First-principles data

A (112̄0)-oriented surface of Ru₄RhNi (P3m1) (6.7 Å film) was studied in r2SCAN meta-GGA, where its electron work function equals 4.47 eV.
Within HSE06 hybrid DFT, a film with its surfaces parallel to the (010) planes of Sr₃PdCu (about 8 Å thick (on the ordered crystal's own axes)) (remark: doubtful: this k-mesh is coarse for a metal) is found to have an electron work function of 2.63 eV.
Within HSE12s, a (111)-oriented surface of Y₃Al (Pm3̄m) (10.9 Å film) is found to have an electron work function of 3.50 eV.
Within DFT (PBEsol), a (112̄0)-oriented surface of In₅AsSb₄ (R3̄m) (8.4 Å film) is found to have an electron work function of 4.61 eV.
Within r2SCAN+rVV10+SOC, a (001)-oriented surface of YGeBi (Cmcm) (10.4 Å film) is found to have an electron work function of 4.03 eV.
The (11-20) surface of Mg6Y2Zr (P6/mmm) (8.9 Å film) was studied in v2-sregTM, where its electron work function equals 3.78 eV.
The (010) surface of Fe3Pt2Ni (C2/m) (7.9 Å film) was studied in HSE06 hybrid DFT, where its electron work function equals 4.32 eV.
A film with its surfaces parallel to the (112̄0) planes of MgZnIn (about 9 Å thick) was studied in HSE12+SOC, where its electron work function equals 4.13 eV.
Within HISS, a (010)-oriented surface of Bi₃SbTe₆ (P2₁/m) (6.5 Å film) (remark: doubtful: the run may have ended in a false, metastable or unconverged electronic or spin state) is found to have an electron work function of 4.25 eV.
A (001)-oriented surface of MgInBi (Pnma) (12.8 Å film) was studied in HSE06 hybrid DFT, where its electron work function equals 3.90 eV.
Within vdW-DF3-opt1, a (001)-oriented surface of Rh₅CuAl₆ (Immm) (19.1 Å film) is found to have an electron work function of 4.92 eV.
Within DFT (PBEsol), a (110)-oriented surface of YRhPdZn (F4̄3m) (9.1 Å film) is found to have an electron work function of 3.57 eV.